Calculated properties

Formula, Functional, Valence band offset of TaON with respect to ScTaO₄ [eV], Conduction band offset of TaON with respect to ScTaO₄ [eV]
"monoclinic TaON (111)/monoclinic ScTaO₄ (111̄) junction, coincidence cell 2", r2SCAN+rVV10 with HSE06 band edges, 1.27, -1.45